According to r2SCAN-D4/SMD//B3LYP-D4, Si–O bond cleavage in water of the SiON model cluster Si(NH2)3–OSiH3 by HF with added HCl (3 additional explicit water molecules, 1 M preassociated etchant, associative pathway) (remark: this method missed its lab check; in ωB97M-V/SMD it lies below a neighboring minimum, so is no barrier from that side) has a Gibbs energy of the third transition state relative to the separated reactants (H transfer, 25 °C) of -91.3 kJ/mol and a Gibbs energy of the fifth transition state relative to the separated reactants (Si-O breaks, 25 °C) of -68.8 kJ/mol.